* Ca4As2HBr (R-3m): r2SCAN theoretical VBM–CBM gap 1.76 eV
* Mg4MnSTe4 (#82): PBEsol theoretical VBM–CBM gap 1.52 eV